8-formula-unit perovskite BaZrO3 cell containing 1 Zn and 2 Nb in place of Zr atoms, lowest arrangement found, stress-free, space group P4/m, pseudocubic axes a ≤ b ≤ c | PBEsol on r²SCAN+rVV10 geometries (remark: not checked against measurements; its symmetry isn't settled) | average Born effective charge of Ba along the a axis 2.75 e | site-averaged b-axis Born effective charge of barium 2.78 e | avg. Ba Born effective charge (BEC, cc component) 2.78 e | average Born effective charge of Zn along the a axis 2.79 e | site-averaged b-axis Born effective charge of zinc 2.99 e | avg. Zn Born effective charge (BEC, cc component) 2.99 e